Simulation summary

compound  symmetry  system  theory  remark  E_form (EF at midgap) [eV]
perovskite lanthanum scandate  -  N incorporated on the O sublattice, position 8d, fractional coordinates 0.2, 0.55, 0.7, growth limit with the lowest E_form for this defect  r2SCAN with HSE06 band edges  -  1.24
silver indium tungstate (AgInW2O8)  P2/c  Tm incorporated on the Ag sublattice, in the growth limit that most favours this defect  r2SCAN with HSE06 band edges  further charges may be stable  0.71